{"formula": "a-InGaZnO4 model prepared by cooling at 270 K/ps", "case": "O atom (bonded to 1 In, 1 Ga and 2 Zn; 3.99 Å from the defect) at an O vacancy (charge +2; the missing O was bonded to 1 In, 1 Ga and 1 Zn; nearest metals Zn at 1.9 Å, In at 2.2 Å, Zn at 2.5 Å, Ga at 3.1 Å and Zn at 3.4 Å)", "xc": "r²SCAN", "remark": "such values missed their lab check; a learned potential made the glass; includes a lasting rearrangement of the glass", "quadrupole coupling C_Q of ¹⁷O [MHz]": 3.41, "field-gradient asymmetry η": 0.44}
{"formula": "CCHCHCC adsorbed on the Al/Ru-terminated RuAl(110) surface", "xc": "rev-vdW-DF2", "shortest bond from adsorbate C to surface Al [Å]": 1.98, "shortest bond from adsorbate C to surface Ru [Å]": 1.96, "longest C-C bond length within the adsorbate [Å]": 1.45, "C-H bond length within the adsorbate [Å]": 1.09}
{"formula": "surface dissociation step SiF3* + * → SiF2* + F* on Co/Si-terminated CoSi2(110)", "xc": "harmonic transition-state theory on RPBE//rev-vdW-DF2", "log10 of the forward rate constant in s⁻¹ (200 °C)": 6.8, "log10 of the forward rate constant in s⁻¹ (300 °C)": 7.9, "log10 of the forward rate constant in s⁻¹ (400 °C)": 8.6, "log10 of the backward rate constant in s⁻¹ (300 °C, per site at unit coverages)": 11.5}
{"formula": "amorphous In-Ga-Zn oxide (In:Ga:Zn = 2:3:1)", "case": "O atom (neighbours Ga at 1.86 Å (which has 3 O), Ga at 1.87 Å (4 O), In at 2.18 Å (5 O); 2.92 Å from the defect) at an O vacancy with one H 2.3 Å away (charge 0; as H on metal; the missing O was bonded to 2 Ga and 1 Zn; the metals nearest to the vacant site are Ga at 1.6 Å, Zn at 2.6 Å, Ga at 2.9 Å, Zn at 3.4 Å and Ga at 3.4 Å)", "xc": "HSE06 on r²SCAN geometries", "remark": "a learned potential made the glass; this form is never the stable one in HSE06", "net s spin on the atom (in its PAW sphere) [electrons]": 0.010, "net p spin on the atom (in its PAW sphere) [electrons]": 0.051}
{"formula": "Ge(111):F with one F per top Ge", "case": "etch step (*Ge)GeF3 + Cl2(g) → *GeCl + GeClF3(g) (Cl2 breaking the last Ge-Ge back bond; once the site has reacted with 2 F2), 1.25 nm² cell", "xc": "HSE06-D3(BJ)//r²SCAN+rVV10", "remark": "not checked against measurements; an adsorbed atom starts beneath the surface", "reaction energy (from the separated reactants to the separated products) [eV]": -2.34}
{"formula": "β-Ga2O3", "sg": "C2/m", "case": "N on O's site next to interstitial Li, charge +1, spin 1/2, on the O site with 3 Ga at a mean 1.87 Å, about C1 symmetry, nucleus: O with 3 Ga at 1.81 to 1.94 Å, 2.94 Å from the atom with the most spin", "xc": "r²SCAN on HSE06 geometries", "quadrupole coupling eQVzz/h of ¹⁷O [MHz]": 6.14, "net spin on the atom (in its Voronoi cell) [electrons]": 0.028}
{"formula": "W on Si's site near the interface of pseudomorphic Si0.75Ge0.25 on Si(001)", "case": "2.1 Å into the Si0.75Ge0.25 from interface 1, at a site bonded to 4 Si", "xc": "HSE06", "remark": "one site in one model", "transition level above valence band of Si0.75Ge0.25 (0/-1) [eV]": 0.80, "transition level below conduction band of Si0.75Ge0.25 (0/-1) [eV]": 0.11, "transition level above valence band of Si (0/-1) [eV]": 1.06, "transition level below conduction band of Si (0/-1) [eV]": 0.06}
{"formula": "tantalum nitride Ta4N5", "sg": "#87", "case": "lithium hopping between interstitial positions", "xc": "r²SCAN", "Bader charge of Li (in the lowest state) [e]": 0.89, "magnetic moment of Li (in the lowest state) [μB]": 0, "relaxation volume (in the lowest state) [Å³]": 1.7, "shortest Li-N distance (in the lowest state) [Å]": 2.12}
{"formula": "a-SiO2 slab carrying 1.4 free OH per nm² of surface", "case": "etch step (*O)2SiF2 + HF(g) → (*O)SiF3 + *OH (HF breaking the Si-O back bond; once the site has reacted with 1 HF), at the Si that starts bonded to F at 1.58, F at 1.58, O at 1.59 and O at 1.61 Å, whose 1.59 Å bond breaks, 1.45 nm² cell", "xc": "r²SCAN+rVV10", "remark": "not checked against measurements; one patch of a glass that a learned potential made; one site of one small amorphous model; the surface is metastable, as it has a lower form", "adsorption energy before reaction (negative if bound) [eV]": -0.56}
{"formula": "the reaction Si3H8* → SiH3SiH2* + SiH3* on Ru/Si-terminated CsCl-type RuSi(110) precovered with 7.2 Cl per nm²", "case": "0.97 nm² cell", "xc": "rev-vdW-DF2", "remark": "this method missed its lab check on clean surfaces' barriers; the surface itself rearranges; the layer rearranges into a higher form than its reference, and a lower one may exist; the clean surface was searched harder than the layer; only an estimate, as no saddle converged", "energy of the transition state less that on the clean surface, both relative to the gas [eV]": 1.19}
{"formula": "bixbyite indium oxide", "sg": "#206", "case": "osmium dopant on an indium site, charge +2, spin 3/2, on the In site with 6 O at a mean 2.18 Å, about S6 symmetry, nucleus: O with 4 In at 2.10 to 2.26 Å, 4.05 Å from the atom with the most spin, mean of 6 alike", "xc": "PBEsol on HSE06 geometries", "isotropic ¹⁷O hyperfine coupling a [MHz]": -3.86, "axial ¹⁷O hyperfine coupling b (A∥ = a + 2b) [MHz]": -0.76, "quadrupole coupling eQVzz/h of ¹⁷O [MHz]": -1.49, "net spin on the atom (in its Voronoi cell) [electrons]": 0.029}
{"formula": "wurtzite AlN(0001) capacitor with short-circuited Pt(111) electrodes", "case": "8 cation planes thick, fcc Pt strained to fit the film, abrupt single-domain model, with 1/3 N removed for each outermost cation at its top interface, polarized away from the top interface", "xc": "PBEsol on r²SCAN+rVV10 geometries", "remark": "the same calculation in HSE06 missed its lab check; an electrode reconstructed", "electron barrier (interface that the polarization points away from) [eV]": 2.43, "electron barrier (interface that the polarization points toward) [eV]": 2.91, "hole barrier (interface that the polarization points away from) [eV]": 1.80, "hole barrier (interface that the polarization points toward) [eV]": 1.32}